Calculated properties

* Si: silicon with 1 As added and 3 Si removed, in charge state −2, structure a11959: PBEsol energy relative to the starting structure -0.80 eV
* polar orthorhombic HfO$_2$ in the −2 charge state with 2 Hf removed and 1 La, 1 O and 1 Ta added (configuration 144295): r²SCAN energy relative to the starting structure -0.08 eV